Calculated properties

BN (F$\bar{4}$3m), substitutional magnesium impurity at the boron site neighboring a nitrogen vacancy ($\mathrm{Mg_{B}}$–$\mathrm{V_{N}}$), charge +1, spin 1/2, about C3v symmetry, nucleus: B with 4 N at 1.54 to 1.61 Å, 2.36 Å from the atom with the most spin, mean of 3 alike by hybrid DFT (HSE06) (remark: in a test radical the isotropic part was over 25% off the all-electron value) → principal ¹¹B hyperfine value (smallest in size) 2.57 MHz, principal ¹¹B hyperfine value (middle in size) 2.75 MHz, principal ¹¹B hyperfine value (largest in size) 5.22 MHz, core-polarization part of the isotropic ¹¹B hyperfine coupling -0.44 MHz